First-principles data

At the r2SCAN+rVV10 level, monoclinic V3NiSb5 in No. 12 shows a magnetic moment of 0.00 μB/atom.
At the r2SCAN+rVV10 level, tetragonal AgHg2GaTe4 in No. 121 shows a magnetic moment of 0.00 μB/atom.
According to r2SCAN+rVV10, rhombohedral BiCuInSe4 in No. 160 has a magnetic moment of 0.00 μB/atom.
At the r²SCAN level, tetragonal KCoO2 in No. 122 shows a magnetic moment of 0.00 μB/atom.
At the r2SCAN+rVV10 level, orthorhombic VSI in No. 62 shows a magnetic moment of 0.67 μB/atom.
At the r2SCAN+rVV10 level, orthorhombic Sn2NbTe6 in No. 27 shows a magnetic moment of 0.00 μB/atom.
According to r²SCAN, trigonal Ti2NiB3 in No. 164 has a magnetic moment of 0.00 μB/atom.
At the r²SCAN level, orthorhombic Sr2ZrSe4 in No. 61 shows a magnetic moment of 0.00 μB/atom.